Calculated properties

PBE0 gives trigonal InGa$_2$AlP$_4$ [P3m1, #156] a theoretical VBM–CBM gap of 2.56 eV.
HSE06 predicts that triclinic CsKSb$_2$SSe$_3$ [P1, #1] (-0.75% biaxial strain parallel to (001)) has a theoretical VBM–CBM gap of 2.27 eV.
LDA (VWN) gives orthorhombic Al$_3$PAs$_2$ [Imm2, #44] a theoretical VBM–CBM gap of 1.35 eV.
r2SCAN predicts that trigonal Ti$_2$AgAl$_3$ [P3m1, #156] has a theoretical VBM–CBM gap of 0.00 eV.
DD-r2SCANH+SOC gives monoclinic Sr$_2$As$_2$O$_2$Te$_3$ [C2/m, #12] a theoretical VBM–CBM gap of 0.73 eV.
HISS gives orthorhombic Au$_2$GeSSe$_2$ [Cmc2$_1$, #36] a theoretical VBM–CBM gap of 2.33 eV.
HSE06 predicts that Ta4W [R-3m] (on the lattice of V4W) has a theoretical VBM–CBM gap of 0.00 eV.
HSE06 gives cubic YZn$_5$ [F$\bar{4}$3m, #216] a theoretical VBM–CBM gap of 0.00 eV.
N12 predicts that Mg2SiO4 [Cmc21] (at 5 GPa) has a theoretical VBM–CBM gap of 5.29 eV. As measured, Mg2SiO4 (forsterite, Pnma) at ambient pressure has a band gap of 8.8 eV (298 K, approximate value).
r2SCAN predicts that trigonal Sc$_3$PtZn$_2$ [P$\bar{3}$m1, #164] has a theoretical VBM–CBM gap of 0.00 eV.
DD-r2SCANH predicts that rhombohedral Ga$_3$Al$_2$P$_5$ [R3m, #160] has a theoretical VBM–CBM gap of 2.43 eV.
r2SCAN gives cubic CaCdSi [F$\bar{4}$3m, #216] a theoretical VBM–CBM gap of 0.80 eV.